First-principles data

DD-PBE0 on HSE06 geometries predicts that Sr on Hf's site next to interstitial H in HfO2 (Pca21) (charge 0, spin 1/2, about C1 symmetry, nucleus: Hf with 7 O at 2.02 to 2.24 Å, 3.1 Å from the atom with the most spin) (remark: this charge is never the stable one; the electron may be partly the host's own; the isotropic part lacks core polarization) has an isotropic component of the ¹⁷⁷Hf hyperfine tensor of -6.25 MHz and a ¹⁷⁷Hf dipolar HFC A_dip (A∥ = A_iso + 2A_dip) of -0.25 MHz.